Computed values

According to DFT-r2SCAN, ordered Zr0.875Ti0.125 [P-6m2] has a formation energy per atom of 0.04 eV/atom.

According to r²SCAN+rVV10, HgAu2S2 [P41212] has a mean atomic volume of 23.0 Å³ per atom.

According to r²SCAN+D3, TaHS2 [Cm] has a formation energy per atom of -0.96 eV/atom.

At the DFT-r2SCAN level, Al5MoN4 [P3m1] (no spin) shows a formation energy per atom of -1.08 eV/atom.

At the r²SCAN+rVV10 level, NaBaP [P63/mmc] shows a calculated band gap Eg of 0.98 eV.

According to an optimally tuned hybrid (PBE-based), Li4PbO4 [P-43m] has a tuned short-range Fock exchange fraction α of 26.1 % and a Wannier spread Ω of the orbital used for tuning of 3.00 Å².

According to DFT-r2SCAN, Ni6SnSe2 [I4mm] has a crystallographic density Dx of 8.37 g/cc, an energy relative to the most stable decomposition products of 49 meV/atom, a cohesive energy (E_coh) of 4.22 eV/atom and a N(EF) of 0.52 per eV per atom.

According to DFT-r2SCAN, LaPt [P63/mmc] has a mean atomic volume of 26.6 Å³ per atom.

According to DFT-r2SCAN, Hf2Si2PSe [P4/nmm] has a total magnetic moment per atom of 0.00 μB per atom.

According to r²SCAN+U, BaLaCoO4 [I4mm] (remark: the magnetic order is undecided) has a total magnetic moment per atom of 0.29 μB per atom.

According to DFT-PBEsol, A-type Pu2O3 has an energy to promote an f electron to empty band states (Hubbard-I limit) of 2.7 eV.

At the r²SCAN+rVV10 level, AgTcF7 [P-1] shows a total magnetic moment per atom of 0.00 μB per atom.

According to r²SCAN+rVV10, TlBC4N4 [I41/a] has a crystallographic density Dx of 3.14 g/cc, an energy relative to the most stable decomposition products of 510 meV/atom and a cohesive energy (E_coh) of 5.65 eV/atom. Experiment gives it a density of 2.895 g/cm³ (tetragonal, calculated from X-ray cell).

According to r²SCAN+rVV10, RbTe [Pbam] has a bulk elastic modulus of 17 GPa.

At the DFT-r2SCAN level, La2PtP2 [P63/mmc] shows a mean atomic volume of 23.8 Å³ per atom.

According to r²SCAN+rVV10, In2ZrBr6 [P-3] has a crystallographic density Dx of 4.64 g/cc and a cohesive energy (E_coh) of 3.47 eV/atom.

According to DFT-HSE06, Ba2VO4 [I4/mmm] has a calculated min. direct gap of 2.88 eV and a crystallographic density Dx of 6.15 g/cc.

According to DFT-r2SCAN, Lu2Co15Cu2 [R-3m] has a mean atomic volume of 12.5 Å³ per atom.

At the r²SCAN+rVV10 level, BaZn2Sb2 [I4/mmm] shows a total magnetic moment per atom of 0.00 μB per atom.

According to r²SCAN+U fit to orders, Monte Carlo, VOF2 [P4/nmm] (transition: Néel) has a Néel point from a spin-model fit to magnetic orders of 53 K.

At the DFT-PBE level, Lu2NiOs3 [P63/mmc] shows a formation energy per atom of -0.36 eV/atom.

At the r²SCAN+rVV10 level, K2LiWCl6 [Fm-3m] shows a total magnetic moment per atom of 0.00 μB per atom.

According to r²SCAN with spin-orbit coupling, bismuthinite (Bi2S3) [Pnma] has a valence-band-edge spin splitting calculated with r²SCAN of 0.000 meV, a Rashba parameter at the VBM (r2SCAN) of 0.00 eV Å, a CBM spin splitting (r2SCAN) of 0.000 meV, a CBM Rashba splitting parameter calculated with r²SCAN of 0.00 eV Å and a valence-band-edge valley splitting calculated with r²SCAN of 0.000 meV.

According to RPBE against the same mixture, Li5MnN4 [Pmmn] (compare: mixture) has a ΔE_RPBE vs. competing-phase mixture of -31 meV/atom.

According to r²SCAN+rVV10, Cs2CaYbCl6 [Fm-3m] has a crystallographic density Dx of 3.72 g/cc, an energy relative to the most stable decomposition products of 0 meV/atom and a cohesive energy (E_coh) of 4.04 eV/atom.

According to DFT-r2SCAN, Ti2O [Pnnm] has a total magnetic moment per atom of 0.00 μB per atom.

According to DFT-PBE, ordered Rb0.5Na0.5FeO2 [Ama2] has a total magnetic moment per atom of 0.00 μB per atom.

According to DFT-PBE, ordered Rb0.25Li0.75Br [Pmn21] has a formation energy per atom of -1.59 eV/atom.

At the GW (G0W0@HSE06) level, CsCaBi [P4/nmm] (start: HSE06) shows a calculated band gap Eg of 2.14 eV.

At the DFT-HSE06 level, Rb2NaTlCl6 [Fm-3m] shows a calculated min. direct gap of 3.24 eV.

According to DFT-r2SCAN, Ti5Ta2B10N2 [R-3m] has a total magnetic moment per atom of 0.00 μB per atom.

According to DFT-HSE06, ZnMnO3 [R3c] has a spin-alignment-induced bandgap narrowing in HSE06 of 0.18 eV and a HSE06 energy gap of the FM spin configuration of 1.95 eV.